First-principles data

V<sub>5</sub>Te<sub>8</sub> in C2/m, monoclinic; LDA (remark: doubtful: it includes the strain energy of another functional's geometry); formation energy per atom: -0.27 eV atom⁻¹
W2SO5 in P4mm, +1.2% shear strain between [001] and [110]; HSE06; calculated direct band gap: 1.806 eV; strain-induced change in total energy: 0.063 meV per atom; shear stress component: 0.075 GPa